According to HSE06 ΔSCF on r2SCAN+rVV10 geometries, an N atom (bonded to 2 C and Zr; one of 2 alike) of intact adsorbed ZrCp(NMe2)3 on amorphous Si3N4 with 4.3 NH2 and 4.3 NH per nm² (coverage 0.86 per nm²) (remark: its lab check passed, but had no case like this; one small patch, and a learned potential made the glass; the surface is metastable, as it has a lower form; partly dissociated, with a bond stretched by over 18%; a bond of the surface opens) has a core-level N 1s binding energy (from the vacuum level of the adsorbate-free surface, calibrated to one measured line) of 402.36 eV and a core-level N 1s binding-energy shift (relative to the substrate's own line) of 1.28 eV.
At the PBEsol ΔSCF on r2SCAN+rVV10 geometries level, an N atom (in a molecule with no bond to the surface; bonded to 2 C and Si; accepting an H bond from O) of intact adsorbed SiH3(NiPr2) on α-cristobalite SiO2(101) surface with 4.9 single silanol groups per nm² (adsorbed at a surface density of 0.61 × 10¹⁴ per cm²) (remark: its lab check passed, but had no case like this) shows a core-level N 1s binding energy (from the vacuum level of the adsorbate-free surface, calibrated to one measured line) of 404.27 eV.